PBE run on orthorhombic yttrium orthoniobate (Cmmm) finished: density ρ = 5.051 g cm⁻³, average nearest-neighbour interatomic distance = 2.034 Å, length of lattice vector a = 6.946 Å, b = 7.175 Å, lattice parameter c = 3.243 Å, Y-site bond length averaged over the 6 nearest neighbours = 2.253 Å; vs measured: YNbO4 (β-fergusonite, C2/c): density = 5.57 g/cm³ (calculated from cell)
PBE0 run on cubic LiCdF3 (Pm-3m) finished: calculated Eg (direct) = 7.228 eV
PBE run on monoclinic ZrTaNbN3 (C2/c) finished: density ρ = 10.01 g cm⁻³, length of lattice vector a = 5.552 Å, b = 9.387 Å, lattice parameter c = 5.455 Å, ∠(a, c) of the conventional cell = 108.2 °
MACE-MPA-0 (machine-learned potential) run on hexagonal Ta2NbWC4 (P-6m2), (0001) biaxial strain, ε = -3% finished: average volume per atom = 10.8 Å^3/atom